Compound & Symmetry & Case & Method & Remark & Result \\
\hline
NbW2S4Te2 & Cm & at 4.5 GPa & BEEF-vdW & - & density of states within about 0.2 eV of the Fermi level 0.464 states/eV per atom \\
Lu3AgO6 (lutetium silver oxide) & P-1 & - & rev-vdW-DF2 & doubtful & hole mass (harmonic mean over directions) 1.382 m_e \\
ZrAgCu4 intermetallic & F-43m & - & vdW-DF3-opt2 & - & density of states within about 0.2 eV of the Fermi level 0.554 states/eV per atom \\
TiRhPdAg intermetallic & Pmmm & - & DFT (PBEsol) & without LO-TO splitting & top optical phonon 237 cm⁻¹ \\
magnesium aluminum oxide spinel & - & -3% isotropic strain within the (110) plane & DFT (r2SCAN) & - & energy relative to the unstrained cell 23.55 meV/atom; mean in-plane stress, positive in tension -13.22 GPa \\
FeSi-type RuGe & - & uniaxially strained by +1% along [111] & DFT (r2SCAN) & without LO-TO splitting & top optical phonon 299 cm⁻¹ \\
ordered MoGe0.5Si1.5 & Amm2 & - & rev-vdW-DF2 & - & energy of formation -0.29 eV per atom \\
Na2SiSeO6 & R3 & - & DFT (PBEsol) & - & lowest optical phonon at the zone centre (negative if imaginary) 196.9 cm⁻¹; mean electronic relative permittivity 3.311; long-wavelength refractive index (mean over directions) 1.819; birefringence (extraordinary less ordinary index) -0.249 \\
Rh2CdIn & P4/mmm & - & SCAN+rVV10 & - & energy of formation -0.33 eV per atom \\
PdTe2Se3 & Pm & - & HISS+SOC & - & calculated band gap 0.00 eV \\
TaGeAs & P3_212 & - & hybrid DFT (HSE06) & - & energy of formation -0.21 eV per atom \\
Li3EuBi2S6 (lithium europium bismuth sulfide) & C2/m & - & DFT (PBEsol) & - & net moment 0.51 μB per atom \\
ZnGePAs & Cc & - & hybrid DFT (HSE06) & - & lattice constant a 7.901 Å; lattice constant b 7.902 Å; lattice constant c 6.736 Å; density 4.733 g/cm³; mean distance to the nearest neighbour 2.372 Å; β of the conventional cell 125.5 ° \\
Ni4AuGa3 intermetallic & P4/mmm & - & DFT (LDA) & - & density of states within about 0.2 eV of the Fermi level 0.566 states/eV per atom \\
CdAlSbSe & R3m & - & CAM-B3LYP & - & volume 29.0 Å³ per atom \\
BaCdF4 & Cmc21 & - & hybrid DFT (HSE06) & - & calculated band gap 5.95 eV \\
Ba2CuN2 (barium copper nitride) & I4/mmm & keeping the Ca2CuN2 lattice & rSCAN & - & density of states within about 0.2 eV of the Fermi level 0.316 states/eV per atom \\
Li3H2F & Immm & - & DFT (r2SCAN) & without LO-TO splitting & top optical phonon 1043 cm⁻¹ \\
ZnIn2O4 (zinc indate) & Imma & keeping the ZnGa2O4 lattice & hybrid DFT (HSE06) & - & calculated smallest direct gap 2.852 eV \\
MgZnS2 & Pmc21 & - & hybrid DFT (HSE06) & - & calculated smallest direct gap 3.902 eV \\
LaFCl2 & P6_3/mmc & - & PET-MAD-S 1.6+D3(BJ) (machine-learned potential) & - & lowest optical phonon at the zone centre (negative if imaginary) 30.37 cm⁻¹ \\
ordered Zr0.5Ti0.5TaSi & P4mm & - & DFT (r2SCAN) & - & density 8.878 g/cm³; mean distance to the nearest neighbour 2.698 Å; mean distance from Zr to its 5 nearest neighbours 2.754 Å; mean distance from Ti to its 5 nearest neighbours 2.754 Å \\
BaCoNiAs2 & I-4m2 & on the lattice of BaCoNiP2 & DFT (LDA) & - & net moment 0.09 μB per atom \\
Pt2CuAg5 intermetallic & I4/mmm & - & DFT (PBEsol) & - & bulk modulus 159 GPa \\